Computed values

O₆Rb₂TaU (No. 225) / r2SCAN+U / minimum tantalum–oxygen bond distance d_min 2.01 Å / minimum uranium–oxygen bond distance d_min 2.18 Å / minimum rubidium–oxygen bond distance d_min 2.96 Å
K₃PaS₆Sr₂ (No. 12) / r2SCAN+rVV10 / mean Bader charge on potassium atoms 0.81 e / mean Bader charge on strontium atoms 1.52 e / mean Bader charge on protactinium atoms 2.37 e / mean Bader charge on sulfur atoms -1.31 e
Sr3LaY3Te8 (R-3m) / r2SCAN+rVV10 / mean Bader charge on strontium atoms 1.43 e / mean Bader charge on lanthanum atoms 1.66 e / mean Bader charge on yttrium atoms 1.78 e / mean Bader charge on tellurium atoms -1.41 e
Hf6RhAs2 (P-62m) / DFT-r2SCAN / average QTAIM atomic volume of Hf 16.8 Å3 / average QTAIM atomic volume of Rh 23.6 Å3 / average QTAIM atomic volume of As 24.2 Å3
Sc3In (Pmmn) / DFT-r2SCAN / distance between nearest scandium atoms 3.11 Å / minimum scandium–indium bond distance d_min 3.12 Å
CoNi₂Sc₃ (No. 123) / DFT-r2SCAN / intraband plasma frequency 5.27 eV / root-mean-square Fermi velocity 5.76 ×10⁵ m/s / figure of merit ρ0λ 10.7 ×10⁻¹⁶ Ω m² / minimum plasma energy ħω_p 4.85 eV / largest intraband plasma frequency 5.47 eV / product of bulk resistivity and mean free path (ρ0λ) along the optimal axis 9.57 ×10⁻¹⁶ Ω m²
Au₃La₆N₂ (No. 139) / DFT-r2SCAN / average QTAIM atomic volume of La 24.2 Å3 / average QTAIM atomic volume of Au 39.9 Å3 / average QTAIM atomic volume of N 16.4 Å3
CdI₂O₂Pb₂ (No. 12) / r2SCAN shifted to the HSE06 gap+SOC / absorption threshold for vertical transitions at α = 1 μm⁻¹ 3.01 eV / computed optical absorption onset relative to Eg 0.24 eV / absorption threshold for vertical transitions at α = 10 μm⁻¹ 3.45 eV / coefficient of direct absorption for 589 nm light 0.00 per μm / η_max of an ideal 0.5 μm thick solar cell (direct transitions only) 4.2 %